Calculated properties

When the Ti-Cu-Ag compound Ti$_{2}$CuAg$_{3}$ (P$\bar{6}$m2, No. 187) (-1.5% isotropic strain within the (11$\bar{2}$0) plane) is calculated with HSE06 hybrid DFT, the calculated band gap E$_{g}$ is 0.0 eV.
When Nb3MoRu2 (P4/mmm) is calculated with HSE06 hybrid DFT, the Hill-averaged shear modulus G$_{H}$ is 111.4 GPa, the Hill-averaged Young's modulus is 291.1 GPa, the elastic constant C$_{11}$ is 455.8 GPa, the elastic constant C$_{12}$ is 158.9 GPa, the elastic constant C$_{13}$ is 146.4 GPa and the elastic constant C$_{33}$ is 446.1 GPa.
We ran r2SCAN meta-GGA on PdAlTe4 (C2/m) (-2.4% biaxial strain in the (001) plane, other dimensions held) (remark: without LO-TO splitting) and found that its highest phonon wavenumber at q = 0 (without LO–TO splitting) is 294 cm⁻¹.
When RbCl$_{2}$F (P4/mmm, No. 123) is calculated with r2SCAN meta-GGA (remark: without LO-TO splitting), the highest phonon wavenumber at q = 0 (without LO–TO splitting) is 446 cm⁻¹.
We ran vdW-DF2 on CuAgZnGeS4 (I-4) (+2.25% shear strain between [110] and [001]) and found that its strain energy is 1.045 meV/atom and its shear component of the stress tensor is 0.660 GPa.
We ran PET-OMat-S (machine-learned potential) on FeCo2Ga3 (P4/mmm) and found that its E$_{f}$ is -0.2 eV/atom.
We ran PET-OMAD-S (machine-learned potential) on Mg3YPd4 (P4/mmm) and found that its B$_{0}$ is 95 GPa.
When lithium silver scandium sulfide (LiAgSc$_{2}$S$_{4}$) (I$\bar{4}$, No. 82) is calculated with r2SCAN meta-GGA, the minimum optical phonon frequency ω$_{min}$ at the Γ point (imaginary modes negative) is 53.36 cm⁻¹, the one-third of the trace of the high-frequency dielectric tensor is 5.133, the static refractive index n(0) averaged over directions is 2.266 and the optical birefringence (extraordinary minus ordinary) is 0.006.
We ran HSEsol on NbP2 (C2/m) (-0.5% biaxial strain in the (001) plane) and found that its calculated band gap E$_{g}$ is 0.0 eV.
When the Zn-Ag compound ZnAg (I4$_{1}$/amd, No. 141) is calculated with GGA-PBEsol, the calculated band gap E$_{g}$ is 0.0 eV. As measured, ZnAg (phase not stated) has a band gap of 0 eV (metallic, no gap).
When indium aluminum arsenide (In$_{4}$AlAs$_{5}$) (I$\bar{4}$, No. 82) is calculated with r2SCAN meta-GGA, the calculated band gap E$_{g}$ is 0.6 eV.
When CdZn$_{3}$S$_{2}$Te$_{2}$ (Pm, No. 6) is calculated with PET-MAD-S 1.6 (machine-learned potential), the minimum optical phonon frequency ω$_{min}$ at the Γ point (imaginary modes negative) is 47.15 cm⁻¹.
We ran mBEEF on B3 ZnO (-2.4% axial strain along [110] at fixed cross-section) and found that its calculated direct gap E$_{g}$,dir is 1.315 eV. Experimentally, unstrained ZnO (zinc blende, F-43m) has a band gap of 3.27 eV.
When L12 TiPd$_{3}$ (+1.5% isotropic strain within the (111) plane) is calculated with r2SCAN meta-GGA (remark: without LO-TO splitting), the highest phonon wavenumber at q = 0 (without LO–TO splitting) is 211 cm⁻¹.
We ran r2SCAN meta-GGA on macedonite (PbTiO$_{3}$) and found that its lattice parameter along the a axis is 3.868 Å, its D$_{calc}$ is 7.722 g/cm3, its nearest-neighbor distance averaged over all atoms is 1.995 Å, its smallest first-neighbour distance of lead is 2.498 Å and its maximum first-shell bond length around lead is 2.802 Å. As measured, it has a = 3.898, c = 4.151 Å (macedonite) and a density of 7.999 g/cm³ (tetragonal, single crystal).
When the Mg-Sn compound MgSn$_{5}$ (Cmmm, No. 65) is calculated with GGA-PBEsol, the V/N is 25 Å³/atom.
We ran B3PW91 on MgCdTe2 (P-4m2) and found that its calculated band gap E$_{g}$ is 2.6 eV.
We ran HSE06 hybrid DFT on MnCu5 (Cmmm) and found that its calculated band gap E$_{g}$ is 0.0 eV.
When In$_{2}$Al$_{2}$SbAs$_{3}$ (P$\bar{4}$m2, No. 115) (-1.5% strain applied along the [001] axis) is calculated with DFT-LDA, the minimum optical phonon frequency ω$_{min}$ at the Γ point (imaginary modes negative) is 35.94 cm⁻¹.
When L12 NbCo$_{3}$ is calculated with r2SCAN meta-GGA, the E$_{f}$ is 0.0 eV/atom. Experimentally, NbCo3 (phase not stated) has a formation enthalpy of -14.1 kcal/mol (298 K).
We ran HSE06 hybrid DFT on lithium zinc bismuth fluoride (LiZnBiF$_{6}$) (P3, No. 143) and found that its calculated band gap E$_{g}$ is 6.4 eV.
We ran r2SCAN meta-GGA on palladium platinum bromide (PdPtBr$_{6}$) (R$\bar{3}$, No. 148) and found that its V/N is 26 Å³/atom.
When nickel sulfide (NiS$_{2}$) (P$\bar{3}$m1, No. 164) (keeping the NiSe$_{2}$ lattice) is calculated with rVV10, the DOS within ~0.2 eV of E$_{F}$ is 0.564 states/eV per atom and the average electron speed at the Fermi level is 3.026 10⁵ m/s.
When Zr$_{4}$CN$_{3}$ (Pmmm, No. 47) is calculated with r2SCAN-L, the V/N is 12 Å³/atom.